First-principles data

crystal & space group & system & theory & remark & result \\
\hline
ZrMoN2 & P-6m2 & +1% biaxial strain in the (0001) plane & r²SCAN & - & D(E) averaged from about 0.2 eV below to about 0.2 eV above E$_F$ 0.402 states/eV per atom; average Fermi velocity 4.550 10⁵ m/s; E$_{strained}$ − E$_{unstrained}$ 4.445 meV per atom; mean in-plane stress (negative in compression) 5.335 GPa \\
Al$_3$P$_2$As & Cm, #8 & - & MACE-MPA-0 (machine-learned potential) & - & elastic-constant Debye temperature T$_D$ 449.1 K \\
NbWMoSi$_6$ & Fmm2, #42 & - & rev-vdW-DF2 & - & formation energy -0.4 eV per atom \\
PbSrHfTiO$_6$ & F$\bar{4}$3m, #216 & - & DFT-LDA & doubtful & orientationally averaged effective hole mass (harmonic average) 1.414 m₀ \\
SnPtS$_2$Se$_2$ & - & 2D form, uniaxial strain of +1% in the sheet plane, transverse to the shortest primitive vector & rev-vdW-DF2 & - & conduction-band effective mass 0.50 m₀ \\
β-copper mercury iodide & I$\bar{4}$2m, #121 & +1.2% biaxial strain parallel to (100) & GGA-PBEsol & - & orientationally averaged effective hole mass (harmonic average) 0.368 m₀; E$_{strained}$ − E$_{unstrained}$ 0.535 meV per atom; mean in-plane stress (negative in compression) 0.251 GPa \\
MgSn$_2$SSe$_2$ & P$\bar{3}$m1, #164 & - & r²SCAN & - & frequency of the lowest Γ-point optical mode (negative values denote imaginary frequencies) 34.24 cm^-1 \\
In$_2$TlAlSbAs$_3$ & Cm, #8 & - & MACE-MPA-0 (machine-learned potential) & - & volume per atom 30 Å³ per atom \\